First-principles data

[DFT (PBEsol)] orthorhombic Hf2Ti2CrN5 (space group No. 44): net spin moment = 0.2 μ_B/atom
[DFT (PBEsol)] HfVSe4, atomically thin sheet: net spin moment = 0.2 μ_B/atom